Calculated properties

According to r²SCAN, WTiB$_{2}$ (space group No. 26) has an elastic constant (C44) of 234 GPa, an elastic constant (C55) of 281 GPa and an elastic constant (C66) of 231 GPa.

At the r²SCAN level, NbLaPO (space group No. 129) shows an elastic constant (C11) of 143 GPa, an elastic constant (C12) of 106 GPa, an elastic constant (C13) of 66.9 GPa, an elastic constant (C33) of 139 GPa, an elastic constant (C44) of 44.3 GPa and an elastic constant (C66) of 78.8 GPa.

At the r2SCAN+rVV10 level, CdBiSb (space group P1) shows an elastic constant (C24) of -1.2 GPa, an elastic constant (C25) of -0.3 GPa, an elastic constant (C26) of 4.2 GPa, an elastic constant (C34) of -2.4 GPa, an elastic constant (C35) of 0.4 GPa and an elastic constant (C36) of 0.0 GPa.

According to r²SCAN, IrRh$_{5}$Cr$_{2}$ (space group No. 38) has an elastic constant (C11) of 453 GPa, an elastic constant (C12) of 135 GPa, an elastic constant (C13) of 137 GPa, an elastic constant (C22) of 442 GPa, an elastic constant (C23) of 153 GPa and an elastic constant (C33) of 446 GPa.

According to r2SCAN+rVV10, C$_{14}$H$_{12}$F$_{2}$MgO$_{6}$ (space group No. 14) has an elastic constant (C44) of 10.7 GPa, an elastic constant (C55) of 9.8 GPa, an elastic constant (C66) of 8.6 GPa, an elastic constant (C15) of 11.9 GPa, an elastic constant (C25) of 1.1 GPa and an elastic constant (C35) of 3.5 GPa.

At the r2SCAN+rVV10 level, BiRhBaSb (space group No. 63) shows an elastic constant (C44) of 26.0 GPa, an elastic constant (C55) of 26.7 GPa and an elastic constant (C66) of 25.6 GPa.

At the r²SCAN level, Ga$_{5}$Cs$_{8}$H$_{15}$ (space group No. 203) shows an elastic constant (C11) of 20.0 GPa, an elastic constant (C12) of 8.3 GPa and an elastic constant (C44) of 10.4 GPa.

At the r2SCAN+U level, Mo$_{5}$KO$_{13}$ (space group No. 4) shows an elastic constant (C46) of -4.5 GPa.

At the r²SCAN level, CuBaTeO$_{6}$ (space group No. 149) shows an elastic constant (C11) of 180 GPa, an elastic constant (C12) of 80.1 GPa, an elastic constant (C13) of 55.7 GPa, an elastic constant (C33) of 122 GPa, an elastic constant (C44) of 35.6 GPa and an elastic constant (C15) of -16.4 GPa.

According to r²SCAN, Mo$_{4}$U$_{2}$K$_{6}$O$_{21}$ (space group No. 2) has an elastic constant (C11) of 47.8 GPa, an elastic constant (C12) of 23.6 GPa, an elastic constant (C13) of 16.2 GPa, an elastic constant (C22) of 57.8 GPa, an elastic constant (C23) of 16.0 GPa and an elastic constant (C33) of 72.9 GPa.

According to r2SCAN+rVV10, SeO$_{2}$ (selenious anhydride) (space group No. 9) (remark: elastically unstable) has an elastic constant (C44) of 11.0 GPa, an elastic constant (C55) of 22.8 GPa, an elastic constant (C66) of -1.7 GPa, an elastic constant (C15) of 13.5 GPa, an elastic constant (C25) of -9.0 GPa and an elastic constant (C35) of 2.0 GPa.

At the r2SCAN+U level, Mn$_{3}$P$_{4}$O$_{14}$ (space group No. 2) shows an elastic constant (C44) of 44.2 GPa, an elastic constant (C55) of 43.6 GPa, an elastic constant (C66) of 39.8 GPa, an elastic constant (C14) of 14.3 GPa, an elastic constant (C15) of -18.5 GPa and an elastic constant (C16) of 50.6 GPa.

At the r²SCAN level, Ir$_{3}$Rh$_{2}$Fe$_{4}$ (space group No. 12) shows an elastic constant (C46) of -7.4 GPa.

At the r²SCAN level, Na$_{3}$SbO$_{4}$ (trisodium antimonate) (space group No. 13) shows an elastic constant (C11) of 139 GPa, an elastic constant (C12) of 30.8 GPa, an elastic constant (C13) of 41.4 GPa, an elastic constant (C22) of 153 GPa, an elastic constant (C23) of 46.8 GPa and an elastic constant (C33) of 179 GPa.

At the r2SCAN+rVV10 level, La$_{4}$AsTe$_{2}$S (space group No. 10) shows an elastic constant (C11) of 115 GPa, an elastic constant (C12) of 34.6 GPa, an elastic constant (C13) of 53.1 GPa, an elastic constant (C22) of 115 GPa, an elastic constant (C23) of 52.7 GPa and an elastic constant (C33) of 100 GPa.

At the r²SCAN level, Sn$_{3}$Gd$_{5}$O (space group No. 140) shows an elastic constant (C11) of 121 GPa, an elastic constant (C12) of 39.4 GPa, an elastic constant (C13) of 44.9 GPa, an elastic constant (C33) of 108 GPa, an elastic constant (C44) of 50.4 GPa and an elastic constant (C66) of 43.5 GPa.

At the r2SCAN+rVV10 level, C$_{6}$H$_{8}$CuIN$_{2}$ (space group No. 14) shows an elastic constant (C44) of 7.5 GPa, an elastic constant (C55) of 6.3 GPa, an elastic constant (C66) of 2.9 GPa, an elastic constant (C15) of -5.3 GPa, an elastic constant (C25) of 1.6 GPa and an elastic constant (C35) of -0.3 GPa.

At the r2SCAN+rVV10 level, PdAu2F6 (space group P-1) shows an elastic constant (C44) of 22.4 GPa, an elastic constant (C55) of 30.6 GPa, an elastic constant (C66) of 35.8 GPa, an elastic constant (C14) of -0.8 GPa, an elastic constant (C15) of -18.6 GPa and an elastic constant (C16) of 1.6 GPa.

According to r²SCAN, double perovskite OsYSr$_{2}$O$_{6}$ has an elastic constant (C11) of 235 GPa, an elastic constant (C12) of 134 GPa, an elastic constant (C13) of 93.9 GPa, an elastic constant (C22) of 238 GPa, an elastic constant (C23) of 81.1 GPa and an elastic constant (C33) of 287 GPa.

At the r²SCAN level, Cu$_{4}$CaSi$_{3}$ (space group No. 123) shows an elastic constant (C11) of 195 GPa, an elastic constant (C12) of 49.6 GPa, an elastic constant (C13) of 76.5 GPa, an elastic constant (C33) of 206 GPa, an elastic constant (C44) of 48.6 GPa and an elastic constant (C66) of 36.3 GPa.

At the r²SCAN level, Zn$_{5}$Au$_{2}$Pd$_{2}$ (space group No. 2) shows an elastic constant (C11) of 189 GPa, an elastic constant (C12) of 95.9 GPa, an elastic constant (C13) of 111 GPa, an elastic constant (C22) of 191 GPa, an elastic constant (C23) of 103 GPa and an elastic constant (C33) of 189 GPa.

At the r²SCAN level, Ga$_{4}$Sc$_{4}$La$_{3}$ (space group No. 71) shows an elastic constant (C11) of 103 GPa, an elastic constant (C12) of 50.7 GPa, an elastic constant (C13) of 30.3 GPa, an elastic constant (C22) of 66.3 GPa, an elastic constant (C23) of 38.8 GPa and an elastic constant (C33) of 129 GPa.

At the r²SCAN level, IrMoNb$_{6}$ (space group No. 38) shows an elastic constant (C44) of 56.0 GPa, an elastic constant (C55) of 113 GPa and an elastic constant (C66) of 64.4 GPa.

According to r²SCAN, Ga$_{2}$Au$_{2}$MgSr (space group No. 164) has an elastic constant (C11) of 151 GPa, an elastic constant (C12) of 70.9 GPa, an elastic constant (C13) of 29.7 GPa, an elastic constant (C33) of 101 GPa, an elastic constant (C44) of 24.7 GPa and an elastic constant (C14) of 4.7 GPa.